Crystal  System  Method  Remark  Calculated mean energy of the minority-spin Ge s level in the gap (above the valence band edge) [eV]  Calculated bottom of the minority-spin Ge s level in the gap (above the valence band edge) [eV]  Calculated top of the minority-spin Ge s level in the gap (above the valence band edge) [eV]  Filling of the minority-spin Ge s level in the gap [%]  Share on Ge of the minority-spin Ge s level in the gap [%]
AlN (P63mc) with Ge on 1.39% of the Al sites (6.7×10²⁰ cm⁻³)  periodic array of neutral dopants, at the undoped r2SCAN lattice, no spin-orbit coupling  r2SCAN  not checked against measurements  4.67  4.45  4.73  0.0  33